With HISS + transition-state theory with r²SCAN prefactors, we obtain for O-vacancy defect in amorphous InGaZnO4 (sample #6, 168 atoms) (remark: a learned potential made the glass; not checked against measurements; the highest saddle's energy is only estimated) an activation energy for defect diffusion (charge +2, 100–400 °C) of 1.45 eV and a log10 of the pre-exponential factor of the diffusion coefficient in cm²/s, q = +2, from 100 to 400 °C of -2.2.
With r²SCAN+rVV10//rev-vdW-DF2, we obtain for the reaction SiICH2CHCH2* → SiCH2CHCH2* + I* on Si-terminated NiSi2(111) (remark: not checked against measurements) a ΔrE for separately adsorbed species of -0.05 eV.
Calculations on vacancy-assisted manganese migration in cubic ZrN (Fm-3m) (substitutional on the N site, paired with V_N) with optB86b-vdW on r²SCAN geometries (remark: not checked against measurements; activation energies built on it missed their lab check) yield an Em (3D) of 2.48 eV and a highest saddle-point energy for solute jumps, relative to the most stable solute–vacancy pair of 1.35 eV.
With DFT-r2SCAN, we obtain for nitrogen vacancy near the SiO2/GaN(1-100) interface (0.5 angstroms inside the GaN from interface 1) (remark: one site in one model; shallow levels aren't counted; the defect moves or rebonds away from this site; includes a wider rearrangement of the stack; the carrier is trapped on other atoms nearby) a thermodynamically stable charge state for EF at the GaN valence band maximum of 3 e.
Calculations on a 5-layer stack of MoS2 in AbA CaC AbA BaB AbA stacking (sites labeled bottom to top, uppercase for anions and lowercase for cations) with r²SCAN+rVV10 (remark: not checked against measurements) yield an E_CBM(K) − E_vac (top side) of -4.444 eV, a wavefunction weight on layer 1 from the bottom at the conduction band edge Ec of 0.00 %, a wavefunction weight on layer 2 from the bottom at the conduction band edge Ec of 100 %, a wavefunction weight on layer 3 from the bottom at the conduction band edge Ec of 0.00 %, a wavefunction weight on layer 4 from the bottom at the conduction band edge Ec of 0.00 % and a wavefunction weight on layer 5 from the bottom at the conduction band edge Ec of 0.00 %.
Calculations on Hf(OiPr)4 adsorbed on amorphous SiO2 with 4.1 OH per nm² (adsorbed without dissociation, 0.34/nm²) with ωB97M-V//r²SCAN+rVV10 (remark: the same calculation in r2SCAN+rVV10 missed its lab check; one small patch, and a learned potential made the glass; counts from the monomer, though the vapour can be largely dimers; the surface is metastable, as it has a lower form; at best metastable, as a reacted form is lower in r2SCAN+rVV10) yield an adsorption energy E_ads (negative = exothermic) of -1.59 eV.
Calculations on the band of the Ge-H stretch of GeH2 bonded to two Si (the lower in wavenumber of 2 such; one mode per cell) at the reacting site before the step Cl* + H* → HCl(g) (with both atoms from the first of two neighbouring top atoms that aren't dimerised (SiH-Cl and GeH-H); each site atom also has an outer H) on Si(001)-2×1 with adsorbed H on all spectator sites (2.4 nm² surface cell) with r²SCAN+rVV10 yield a harmonic frequency of 2083 1/cm, a 0→1 transition wavenumber (Morse oscillator estimate) of 2003 1/cm and a harmonic frequency ω of the deuterated analog (D for H) of 1481 1/cm.
With harmonic transition-state theory on rev-vdW-DF2, we obtain for the reaction RuI3* → RuI2* + I* on Ru/Si-terminated CsCl-type RuSi(110) (remark: this method missed its lab check on barriers) a log10 of the rate constant of the forward reaction in s⁻¹ at 200 °C of 10.2, a log10 of the rate constant of the forward reaction in s⁻¹ at 300 °C of 10.6, a log10 of the rate constant of the forward reaction in s⁻¹ at 400 °C of 10.9 and a log10 of the reverse rate constant in s⁻¹ at 300 °C, per site at unit coverages of 10.6.
Calculations on the Si(NH2)2F-NH2 + H2O reaction in aqueous solution (Si–N cleavage, silicon nitride cluster model) (neat H₂O, associative path, 3 added explicit H₂O) with r²SCAN-D4/SMD//B3LYP-D4 (remark: this method missed its lab check; ωB97M-V's Si-N barriers are far below those from measured etch rates) yield a ΔG‡(25 °C, largest rise from reactants or any earlier minimum) of 41.9 kJ mol⁻¹ and a log₁₀(k_TST/s⁻¹) per bond (pure H₂O, 25 °C) of 5.5.
Calculations on Al(acac)I* → AlI* + acac* on the Al/Rh-terminated RhAl(110) surface (acac: acetylacetonate) with harmonic transition-state theory on rev-vdW-DF2 (remark: this method missed its lab check on barriers; a pose with a barely broken bond is lower) yield a log10 of the rate constant of the forward reaction in s⁻¹ at 200 °C of -4.7, a log10 of the rate constant of the forward reaction in s⁻¹ at 300 °C of -1.6 and a log10 of the rate constant of the forward reaction in s⁻¹ at 400 °C of 0.6.
Calculations on an adlayer of Cp on Si-terminated MnP-type RhSi(011) (axes b < a < c) (supercell area of 1.58 nm²) with rev-vdW-DF2 yield a work function for an areal density of 5.1 adsorbates per nm² of 4.24 eV and an average Bader charge per adsorbate at a coverage of 5.1 nm⁻² of -0.60 e.
With DFT-r2SCAN, we obtain for a regular Si-N bond near the interface of nitrided SiO2 on 4H-SiC(11-20) (0.8 Å into the 4H-SiC from interface 1, total charge 0, reaction: among the atoms of Si-N + H2O, a step that breaks Si-O and O-H and forms Si-O, Si-O and N-H) (remark: one path at one site in one model; a more direct path may be much lower; not checked against measurements) a forward activation energy of 1.87 eV and an Ea,rev of 1.28 eV.